Simulation summary

| crystal | space group | case | method | remark | result |
|---|---|---|---|---|---|
| BaSr | P-3m1 | (10-10) surface, 11.0 Å film | r2SCAN+SOC | doubtful | N(E) within ~0.2 eV of EF 1.716 states/eV per atom |
| Ti4CuGa5(110) | P4/m, #83 | film thickness 13.1 Å | r2SCAN meta-GGA | - | N(E) within ~0.2 eV of EF 0.673 states/eV per atom |
| PtAu15 | P-6m2, #187 | - | HSE06 hybrid DFT | - | formation enthalpy 0.01 eV atom⁻¹ |
| Cr3C2(0001) | R-3c, #167 | film thickness 9.1 Å | SG4 | - | work function 5.57 eV |
| MgHfN2 | I4_1/amd, #141 | calcium replacing magnesium (Ca_Mg), 25% Ca-doped | mBJ | - | calculated largest gap near EF 1.759 eV; calculated gap between the highest occupied and lowest unoccupied levels 1.759 eV |
| Sc3Pt2In | P4/mmm | (101) surface, 9.4 Å film | r2SCAN+SOC | doubtful: it includes the strain energy of another functional's geometry | surface formation energy 1.58 J/m^2 |
| Hf2SnS5Se | - | V substituting for Hf (next to 6 S) in a sheet, 1 in 6 | DFT-LDA | - | net magnetic moment of the simulation cell (spin only) 1.001 μ_B; max. atomic spin moment ms 0.888 μ_B |
| Mg4Ta3MnN8 | R-3m, #166 | fluorine replacing nitrogen (F_N) (next to 3 Mg and 3 Ta), 1-in-16 replacement | HSE06 hybrid DFT | - | N(E) within ~0.4 eV of EF 0.135 states/eV per atom; spin polarization near the Fermi level 18.75 %; net magnetic moment of the simulation cell (spin only) 10.29 μ_B; max. atomic spin moment ms 4.236 μ_B |
| Cu2ZrTe3 | C2/m, #12 | bromine replacing tellurium (Br_Te) (next to 2 Cu and 2 Zr), 1-in-12 replacement | r2SCAN meta-GGA | - | ΔE_sub -0.03 eV |
| CrCo5(100) | C2/m, #12 | film thickness 7.3 Å | GGA-PBEsol | doubtful | work function 4.73 eV |
| Sc4PdIn3 | - | slab model of the (110) surface, approximately 9 Å thick, indexed in the unit cell of the ordered structure | r2SCAN meta-GGA | - | work function 3.79 eV |
| Ti3CoPd2 | P4/mmm, #123 | neutral vacant palladium site (Va_Pd), 24-atom simulation cell | GGA-PBEsol | - | N(E) within ~0.4 eV of EF 1.267 states/eV per atom; spin polarization near the Fermi level 3.06 %; max. atomic spin moment ms 0.341 μ_B |
| TiV5 | C2/m, #12 | - | r2SCAN+D3(BJ)-ATM | - | N(E) within ~0.4 eV of EF 1.570 states/eV per atom |
| Ba2CuO3 | Immm | As substituting for O (next to 2 Cu), 1 in 15 | HSE06 hybrid DFT | doubtful: the cells may differ in a second way, such as a distortion that only some of them made, so their differences needn't come from the stated change | ΔE_sub 3.84 eV |
| BaGaAlTe4 | - | slab model of the (100) surface, roughly 8 angstroms thick, using the ordered phase's crystallographic axes, outermost tellurium atoms replaced by selenium | r2SCAN meta-GGA | - | EA 3.32 eV |
| W5Ag2 | C2/m | (100) surface, 9.2 Å film | PET-OMAD-S (machine-learned potential) | - | surface formation energy 1.66 J/m^2 |